Computed values

## monoclinic Hg2Pb4Se3Te3 (Cm)
PBEsol results
average nearest-neighbor distance at the 6-coordinate Hg site: 2.963 Å